| formula | symmetry | method | cell volume per atom [Å3/atom] |
|---|---|---|---|
| Al3AsTe2 | C2/m | r2SCAN meta-GGA | 23 |